First-principles data

cubic intermetallic ZrVTc2 (Fm-3m, cubic) by DFT-r2SCAN => largest site-resolved magnetic moment 0.24 Bohr magnetons, spontaneous magnetization 0.01 T, abs((N_↑ − N_↓)/(N_↑ + N_↓)) at EF 2 %